α-PbO$_2$-structured TiO$_2$ with 2 Ga_Ti and 1 Mo_Ti substitutions in 16 formula units, lowest-energy config. found, stress σ = 0, s.g. P1 / r2SCAN+rVV10 (remark: not checked against measurements; the α-PbO2-type cell's phonons weren't tested) / min(a, b, c) 4.534 angstrom / middle lattice parameter 4.891 angstrom / largest lattice constant 5.510 angstrom / volume per f.u. 30.54 Å^3 / Δr$_{max}$ from ideal atomic positions 0.13 angstrom